With AM05, we obtain for Ba2ZnSeO6 (space group Fm-3m) a shear modulus (VRH average) of 55.46 GPa, a Hill Young's modulus E<sub>H</sub> of 145.2 GPa, a C11 of 160.2 GPa, a C12 of 109.5 GPa, a C44 of 93.00 GPa and a Poisson's ratio from the Hill-averaged bulk and shear moduli of 0.309.

With PET-OMat-S (machine-learned potential), we obtain for Ga<sub>5</sub>AlN<sub>2</sub>As<sub>4</sub> (space group P3m1) a shear modulus (VRH average) of 34.16 GPa, a Hill Young's modulus E<sub>H</sub> of 88.72 GPa, a C11 of 109.6 GPa, a C12 of 58.40 GPa, a C13 of 40.02 GPa and a C33 of 169.0 GPa.

Calculations on CsLiSe (space group P-6m2) with PET-OMAD-S (machine-learned potential) yield a shear modulus (VRH average) of 12.87 GPa, a Hill Young's modulus E<sub>H</sub> of 32.21 GPa, a C11 of 40.93 GPa, a C12 of 15.72 GPa, a C13 of 10.08 GPa and a C33 of 41.16 GPa.

With MACE-MPA-0 (machine-learned potential), we obtain for Ag<sub>4</sub>LiI<sub>5</sub> (space group R-3m) a shear modulus (VRH average) of 9.96 GPa, a Hill Young's modulus E<sub>H</sub> of 26.83 GPa, a C11 of 42.72 GPa, a C12 of 22.70 GPa, a C13 of 22.39 GPa and a C33 of 43.13 GPa.

Calculations on LiAgAl<sub>2</sub>Te<sub>2</sub>Se<sub>2</sub> (space group C2) with PET-OMat-S (machine-learned potential) yield a shear modulus (VRH average) of 16.60 GPa, a Hill Young's modulus E<sub>H</sub> of 43.57 GPa, a highest Γ-point phonon frequency of the simulation cell of 376.0 cm-1, an enthalpy of mixing ΔH<sub>mix</sub> from the I-42m end members LiAgAl<sub>2</sub>Se<sub>4</sub> and LiAgAl<sub>2</sub>Te<sub>4</sub> of 6.292 meV per atom, a Poisson's ratio from the Hill-averaged bulk and shear moduli of 0.313 and a polycrystalline P-wave velocity of 3.711 km s⁻¹.

Calculations on CoAlSi (space group F-43m) with MACE-MPA-0 (machine-learned potential) yield a shear modulus (VRH average) of 47.75 GPa, a Hill Young's modulus E<sub>H</sub> of 128.2 GPa, a C11 of 166.8 GPa, a C12 of 119.2 GPa, a C44 of 75.89 GPa and a Poisson's ratio from the Hill-averaged bulk and shear moduli of 0.342.

With GGA-PBEsol, we obtain for CsRbK<sub>2</sub>O<sub>4</sub> (space group C2) a shear modulus (VRH average) of 11.54 GPa, a Hill Young's modulus E<sub>H</sub> of 30.73 GPa, a highest Γ-point phonon frequency of the simulation cell of 838.5 cm-1, an enthalpy of mixing ΔH<sub>mix</sub> from the C2/c end members CsKO<sub>2</sub> and RbKO<sub>2</sub> of 1.673 meV per atom, a Poisson's ratio from the Hill-averaged bulk and shear moduli of 0.331 and a polycrystalline P-wave velocity of 3.590 km s⁻¹.

With SevenNet-l3i5 (machine-learned potential), we obtain for NiCuGe (space group Amm2) a shear modulus (VRH average) of 36.24 GPa, a Hill Young's modulus E<sub>H</sub> of 98.05 GPa, a Poisson's ratio from the Hill-averaged bulk and shear moduli of 0.353, a polycrystalline P-wave velocity of 4.595 km s⁻¹, a polycrystalline transverse sound velocity of 2.192 km s⁻¹ and a Debye temperature derived from elastic moduli of 302.4 K.

Calculations on CdHg<sub>3</sub>Te<sub>3</sub>Se (space group Cm) with GGA-PBEsol yield a shear modulus (VRH average) of 14.12 GPa, a Hill Young's modulus E<sub>H</sub> of 38.26 GPa, a highest Γ-point phonon frequency of the simulation cell of 172.0 cm-1, an enthalpy of mixing ΔH<sub>mix</sub> from the I-42m end members CdHg<sub>3</sub>Se<sub>4</sub> and CdHg<sub>3</sub>Te<sub>4</sub> of 5.280 meV per atom, a Poisson's ratio from the Hill-averaged bulk and shear moduli of 0.355 and a polycrystalline P-wave velocity of 2.907 km s⁻¹.

Calculations on Fe<sub>2</sub>AlGe (space group P4/mmm) with PET-OMat-S (machine-learned potential) yield a shear modulus (VRH average) of 91.17 GPa, a Hill Young's modulus E<sub>H</sub> of 233.2 GPa, a C11 of 307.0 GPa, a C12 of 98.81 GPa, a C13 of 124.0 GPa and a C33 of 274.1 GPa.

Calculations on In6PAs5 (space group P3m1) with PET-MAD-S 1.6+D3(BJ) (machine-learned potential) yield a shear modulus (VRH average) of 26.56 GPa, a Hill Young's modulus E<sub>H</sub> of 69.36 GPa, a C11 of 96.96 GPa, a C12 of 45.68 GPa, a C13 of 33.41 GPa and a C33 of 117.5 GPa.

With PET-OMat-S (machine-learned potential), we obtain for NbTiSi (space group I4/mmm) a shear modulus (VRH average) of 90.99 GPa, a Hill Young's modulus E<sub>H</sub> of 229.1 GPa, a C11 of 238.8 GPa, a C12 of 122.8 GPa, a C13 of 95.64 GPa and a C33 of 325.6 GPa.

With MACE-MPA-0 (machine-learned potential), we obtain for MoPAs (space group Cmc2<sub>1</sub>) a shear modulus (VRH average) of 91.65 GPa, a Hill Young's modulus E<sub>H</sub> of 228.9 GPa, a Poisson's ratio from the Hill-averaged bulk and shear moduli of 0.249, a polycrystalline P-wave velocity of 6.177 km s⁻¹, a polycrystalline transverse sound velocity of 3.571 km s⁻¹ and a Debye temperature derived from elastic moduli of 472.9 K.

With PET-OMAD-S (machine-learned potential), we obtain for PdCuGa<sub>2</sub> (space group P4/mmm) a shear modulus (VRH average) of 29.13 GPa, a Hill Young's modulus E<sub>H</sub> of 81.36 GPa, a C11 of 184.6 GPa, a C12 of 89.82 GPa, a C13 of 120.7 GPa and a C33 of 145.7 GPa.

With SevenNet-0 (machine-learned potential), we obtain for Ta2V3W (space group R-3m) a shear modulus (VRH average) of 47.10 GPa, a Hill Young's modulus E<sub>H</sub> of 132.4 GPa, a C11 of 297.1 GPa, a C12 of 196.1 GPa, a C13 of 203.7 GPa and a C33 of 304.8 GPa.

With r2SCAN+rVV10, we obtain for Ge<sub>2</sub>InSbSe<sub>5</sub> (space group R3m) (remark: doubtful: differences from other cells or methods may come from unequal k-meshes, smearings or other settings) a shear modulus (VRH average) of 16.46 GPa, a Hill Young's modulus E<sub>H</sub> of 42.70 GPa, a C11 of 79.90 GPa, a C12 of 34.93 GPa, a C13 of 20.79 GPa and a C33 of 35.97 GPa.

Calculations on K<sub>2</sub>HgBrCl<sub>3</sub> (space group Cm) with GGA-PBEsol yield a shear modulus (VRH average) of 7.74 GPa, a Hill Young's modulus E<sub>H</sub> of 20.13 GPa, a highest Γ-point phonon frequency of the simulation cell of 253.4 cm-1, a Poisson's ratio from the Hill-averaged bulk and shear moduli of 0.300, a polycrystalline P-wave velocity of 2.692 km s⁻¹ and a polycrystalline transverse sound velocity of 1.440 km s⁻¹.

With GGA-PBEsol, we obtain for Na<sub>2</sub>MgGeTe<sub>4</sub> (space group I-42m) a shear modulus (VRH average) of 8.59 GPa, a Hill Young's modulus E<sub>H</sub> of 23.01 GPa, a C11 of 29.41 GPa, a C12 of 23.67 GPa, a C13 of 12.69 GPa and a C33 of 61.04 GPa.

Calculations on ZrSnBr<sub>8</sub> (space group P2) with MACE-MPA-0+D3(BJ) (machine-learned potential) yield a shear modulus (VRH average) of 5.20 GPa, a Hill Young's modulus E<sub>H</sub> of 12.99 GPa and a Poisson's ratio from the Hill-averaged bulk and shear moduli of 0.248.

With MACE-MPA-0 (machine-learned potential), we obtain for Ba<sub>2</sub>SrLu<sub>4</sub>O<sub>9</sub> (space group R3) a shear modulus (VRH average) of 56.49 GPa, a Hill Young's modulus E<sub>H</sub> of 145.2 GPa, a C11 of 204.2 GPa, a C12 of 85.06 GPa, a C13 of 54.71 GPa and a C33 of 218.0 GPa.

Calculations on AuAgSn (space group F-43m) with PET-OMAD-S (machine-learned potential) yield a shear modulus (VRH average) of 6.32 GPa, a Hill Young's modulus E<sub>H</sub> of 18.51 GPa, a C11 of 90.23 GPa, a C12 of 83.36 GPa, a C44 of 9.49 GPa and a Poisson's ratio from the Hill-averaged bulk and shear moduli of 0.464.

With SevenNet-0 (machine-learned potential), we obtain for Y<sub>4</sub>MgZn (space group P4/mmm) a shear modulus (VRH average) of 9.77 GPa, a Hill Young's modulus E<sub>H</sub> of 27.48 GPa, a C11 of 58.43 GPa, a C12 of 46.25 GPa, a C13 of 43.30 GPa and a C33 of 59.83 GPa.

With PET-OMAD-S (machine-learned potential), we obtain for Ti<sub>2</sub>AgPdGa<sub>2</sub> (space group P-6m2) a shear modulus (VRH average) of 49.58 GPa, a Hill Young's modulus E<sub>H</sub> of 132.0 GPa, a C11 of 234.3 GPa, a C12 of 110.2 GPa, a C13 of 80.52 GPa and a C33 of 180.7 GPa.

With GFN1-xTB (tight binding), we obtain for In<sub>4</sub>AlP<sub>5</sub> (space group I-4m2) a shear modulus (VRH average) of 26.57 GPa, a Hill Young's modulus E<sub>H</sub> of 70.68 GPa, a C11 of 111.0 GPa, a C12 of 41.55 GPa, a C13 of 57.58 GPa and a C33 of 88.29 GPa.